Calculated properties

We ran DFT-HSE06 on tetragonal Fe3PtNi2 intermetallic in P4/mmm, #123 and found that its total magnetic moment per atom is 1.9 Bohr magnetons per atom.
When rhombohedral aluminum germanide (Al6Ge5) in R-3c, #167 is calculated with BEEF-vdW, the calculated maximum gap around the Fermi energy is 0.482 eV and the calculated electronic gap between occupied and empty levels is 0.482 eV.
We ran DFT-r2SCAN on a Co-for-Mn substitution in monoclinic MnCa2SbO6 in P21/m, #11 (1 in 4) (remark: not the ground state) and found that its lattice constant a is 5.435 Å, its b is 7.682 Å, its lattice constant c is 5.560 Å, its average nearest-neighbor distance at the 4-coordinate dopant site is 2.047 Å and its relative change in volume per atom is -1.172 %.
We ran DFT-HSE06 on a Ta-for-In substitution (7-fold site) in cubic Pd3In7 intermetallic in Im-3m, #229 (1 in 28) and found that its electronic density of states near the Fermi level (within about 0.4 eV) is 0.239 states/eV per atom.
When tetragonal barium strontium gold oxide (Ba2Sr2Au2O) in I4/mmm, #139 is calculated with DFT-r2SCAN, the ΔEf is -1.2 eV/atom.
When the (110) face of cubic LaPt intermetallic in Fm-3m, #225 (16.8 Å film) is calculated with DFT-PBEsol, the electronic density of states near the Fermi level (within about 0.2 eV) is 0.576 states/eV per atom.
We ran DFT-PBEsol on TiAgZn2 in P4/mmm and found that its calculated band gap is 0.0 eV.
We ran DFT-PBEsol on monoclinic lanthanum ruthenium gallium carbide (La2Ru2Ga2C) in C2/m, #12 and found that its electronic density of states near the Fermi level (within about 0.2 eV) is 0.576 states/eV per atom, its GH is 38.02 GPa, its Young's modulus (Voigt–Reuss–Hill average) is 99.72 GPa, its isotropic Poisson ratio (VRH) is 0.312, its longitudinal wave velocity of the polycrystalline aggregate is 4.212 km/s and its polycrystalline transverse sound velocity is 2.204 km/s.
When the (100) face of orthorhombic Ca3Ag2Zn intermetallic in Cmmm, #65 (10.2 Å film) is calculated with DFT-HSE06, the calculated band gap is 0.0 eV.
We ran PBEsol+DMFT on the (101) surface of eta-Mn3N2 in I4/mmm (8.2 Å film) (remark: not the ground state) and found that its largest screened d-shell local moment in the paramagnetic phase is 4.594 μB and its max. instantaneous d moment is 4.642 μB.
When a Cd-for-Cu substitution in rhombohedral Y4RuCu2Zn intermetallic in R-3m, #166 (1 in 8) is calculated with DFT-r2SCAN, the lattice constant a is 4.938 Å, the lattice constant c is 24.11 Å, the average nearest-neighbor distance at the 14-coordinate dopant site is 3.257 Å and the relative change in volume per atom is 1.425 %.
When the (10-10) face of hexagonal YPt2Al intermetallic in P63/mmc, #194 (11.2 Å film) is calculated with DFT-PBEsol, the electron work function is 3.8 eV.